Calculated properties

r²SCAN ΔSCF on r²SCAN+rVV10 geometries run on surface-hydroxylated (0001) α-Al₂O₃ (areal density of bridging OH = 15.3 nm⁻²), S atom (in a molecule with no bond to the surface; bonded to H and C; accepting an H bond from O, donating an H bond to O) of intact adsorbed HexSH, θ = 0.73 nm⁻² (remark: its lab check passed, but had no case like this) finished: EB(S 2p3/2) (adsorbate-free surface E_vac = 0, calibrated to one experimental line) = 167.57 eV
r²SCAN on HSE06 geometries run on wurtzite GaN (space group P6₃mc), nearest-neighbor Al_Ga–Fe_Ga pair, charge 0, spin 5/2, about C1 symmetry, nucleus: N with 3 Ga at 1.95 Å and 1 Fe at 1.97 Å, 1.97 Å from the atom with the most spin finished: CQ(¹⁴N) = -0.73 MHz, ∫(ρ↑ − ρ↓) dV over the atom's Voronoi cell = 0.186 electrons
harmonic transition-state theory on rev-vdW-DF2 run on reaction Al(CH3)2Cl* → Al(CH3)Cl* + CH3* on Al/Ni-terminated NiAl(110) precovered with 3.0 (EtCp) per nm², surface cell area 1.64 nm² (remark: this method missed its lab check on clean surfaces' barriers; may be too fast, as any rise to the separated fragments isn't counted) finished: log10(reaction probability per collision from the gas) at 300 °C, site blocking by the layer ignored = -11.7
HSE06 run on near-interfacial O_i defect in an a-HfO₂/a-In₂O₃ stack, a-HfO₂ side, 0.3 Å from interface 2, nearest neighbors 1 Hf and 2 O (q = +2), 3 Hf (q = -2) (remark: one site in one model) finished: net spin moment, q = +1 = 1 μ_B, d_min of the O atom (bond to O, q = +1) = 1.323 angstrom, IAO charge of the O atom, charge state +1 = -0.14 e, Hirshfeld spin on the main spin-bearing atom, O, q = +1 = 0.53 μ_B
harmonic transition-state theory on rev-vdW-DF2 run on reaction Rh(C2H4)2(Cp)* → Rh(cyclo[CCHCHCHCH])(C2H4)2* + H* on Rh(100) (remark: this method missed its lab check on barriers; the barrier may be far too high, as the path may not begin at the reactant's lowest pose) finished: reactive sticking coefficient at 300 °C (log10) = 0.0
PW6B95-D3(BJ)//ωB97X-D3(BJ) run on homogeneous gas-phase protolytic reaction between Rh(CH₂CHCH₂)₃ and CH₃CH₂OH producing Rh(CH₂CHCH₂)₂(CH₃CH₂O) and CH₃CHCH₂ (remark: the same calculation in ωB97M-V missed its lab check on transition metals' reaction enthalpies) finished: ΔH_rxn at 298 K = 55.3 kJ mol⁻¹
r²SCAN+rVV10//rev-vdW-DF2 run on CH₂CHCH₂ on Ni-terminated δ-Ni₂Si(100) (b < a < c setting) with 11.5 Si nm⁻² preadsorbed, surface cell area 1.05 nm² (remark: the same calculation in rev-vdW-DF2 missed its lab check on clean surfaces; the surface itself rearranges) finished: formation energy referenced to gas-phase CH₄ and H₂ = 1.70 eV, adsorption energy difference from the bare surface (positive if weaker) = -0.47 eV
PBEsol on rescaled r²SCAN geometries run on cubic Mo (space group Im-3m), isolated [100] wire in vacuum, 1.95 nm in diameter,, 60 atoms per unit cell, T = 300 K, transport along the wire axis (remark: not checked against measurements) finished: ballistic Landauer conductance = 32.1 G₀, ballistic conductance per unit cross-sectional area = 0.847 ×10¹⁵ S/m², ratio of ballistic conductance per cross-sectional area to that of the bulk = 0.646, conductivity relative to bulk at the same constant relaxation time = 0.376